- CuZr$_2$N$_2$S$_2$ (space group P2/m, #10): r²SCAN net magnetic moment μ 0.00 μB per atom
- Cu$_{16}$InB$_{15}$Se$_{16}$S$_{16}$ (space group P1, #1): r2SCANh net magnetic moment μ 0.00 μB per atom
- Hf$_{26}$Nb$_2$Mo$_4$C$_{19}$N$_{13}$ (space group P4/mmm, #123): r²SCAN net magnetic moment μ 0.00 μB per atom
- half-Heusler ZrNiGe (space group F-43m): r2SCAN+rVV10 net magnetic moment μ 0.00 μB per atom
- KBeVO4 (space group I-4): r²SCAN net magnetic moment μ 0.00 μB per atom
- Ti$_5$Si$_4$ (space group Pnma, #62): r²SCAN net magnetic moment μ 0.00 μB per atom
- ScNiB$_3$ (space group Cmcm, #63): r²SCAN net magnetic moment μ 0.00 μB per atom
- Pt5Cd3 (space group Cmmm): r²SCAN net magnetic moment μ 0.00 μB per atom
- Fr2O (space group R-3m): r2SCAN+rVV10 net magnetic moment μ 0.00 μB per atom
- Cs$_6$Pb$_5$InBr$_{18}$ (space group P$\bar{1}$, #2): HSEsol net magnetic moment μ 0.00 μB per atom
- SiSe2 (space group Fdd2): r2SCAN+rVV10 net magnetic moment μ 0.00 μB per atom
- LiCo$_2$O$_4$ (space group P2/m, #10): r²SCAN net magnetic moment μ 0.00 μB per atom
- BaZr$_4$N$_6$ (space group Cmcm, #63): r²SCAN net magnetic moment μ 0.00 μB per atom
- KCu$_3$Ni$_3$Sc(P$_2$O$_7$)$_4$ (space group P2, #3): r2SCAN+U (remark: the magnetic order is undecided) net magnetic moment μ 0.07 μB per atom
- Li$_2$CdSiTe$_4$ (space group C2/m, #12): HSE06+D3 net magnetic moment μ 0.00 μB per atom
- Pt$_2$PdSi (space group Cmcm, #63): r²SCAN net magnetic moment μ 0.00 μB per atom